First-principles data

At the MACE-MPA-0 (machine-learned potential) level, CsKPdSe₂ in Imm2 (remark: without LO-TO splitting) shows a maximum zone-center phonon frequency (no LO-TO splitting) of 212 cm⁻¹. According to MACE-MPA-0 (machine-learned potential), MnIrCoSn in F-43m (remark: without LO-TO splitting) has a maximum zone-center phonon frequency (no LO-TO splitting) of 202 cm⁻¹. At the rVV10 level, C₆H₁₃ClN₂ in Cmc2₁ (at 1 GPa) (remark: without LO-TO splitting) shows a maximum zone-center phonon frequency (no LO-TO splitting) of 3090 cm⁻¹. At the PBEsol level, HgInGa₄Se₈ in P-42m (remark: without LO-TO splitting) shows a maximum zone-center phonon frequency (no LO-TO splitting) of 235 cm⁻¹.